bismuthyl bromide, two-dimensional crystal by HSE06 → computed Eg^dir 4.063 eV